DFT results

We ran DFT (r2SCAN) on Pb$_{4}$CdTeSe$_{4}$ (I4/m) and found that its lowest zone-center optical phonon frequency (negative if imaginary) is 27.69 1/cm.
When In$_{3}$Al$_{2}$Bi$_{2}$ (C2/m) is calculated with DFT (PBEsol), the lowest zone-center optical phonon frequency (negative if imaginary) is 38.15 1/cm.
When SrMgZn$_{2}$Ge$_{2}$ (P-3m1) (ε$_{biax}$ = -2.4% in the (0001) plane, all other strains zero) is calculated with hybrid DFT (HSE06), the lowest zone-center optical phonon frequency (negative if imaginary) is 55.94 1/cm.
We ran DFT (PBEsol) on rocksalt HfN (Fm-3m) (shear strain of +5.4% between the [110] and [001] directions) and found that its lowest zone-center optical phonon frequency (negative if imaginary) is 497.4 1/cm, its e-ph coupling constant is 0.697 and its electronic MFP λ$_{e}$ (T = 300 K) is 6.300 nm.
When Sc$_{3}$AgZn$_{3}$Si$_{2}$ (P-62m) is calculated with PET-MAD-S 1.6 (machine-learned potential), the lowest zone-center optical phonon frequency (negative if imaginary) is 110.7 1/cm.
We ran DFT (PBEsol) on KNaRb$_{2}$Se$_{2}$ (P4mm) and found that its lowest zone-center optical phonon frequency (negative if imaginary) is -67.45 1/cm, its strong-absorption onset (α = 10 μm⁻¹) is 2.753 eV, its reflectance R at λ = 589 nm is 17.50 %, its n(589 nm) is 2.411, its extinction coefficient κ (λ = 589 nm) is 0.232 and its n(193 nm) is 1.239.
We ran DFT (PBEsol) on Ti$_{2}$Rh (I4/mmm) ((001) in-plane biaxial strain of -2.4%) and found that its lowest zone-center optical phonon frequency (negative if imaginary) is 184.5 1/cm.
When CoSn$_{2}$ (Fm-3m) is calculated with hybrid DFT (HSE06), the lowest zone-center optical phonon frequency (negative if imaginary) is 149.8 1/cm.